Simulation summary

crystal  system  theory  remark  median energy of the non-lowest sites above the most stable [eV]
an extra He atom in amorphous W2N  mean over cells  r²SCAN on a learned potential's geometries  a learned potential made the glass; too high, as those sites weren't relaxed in DFT  2.77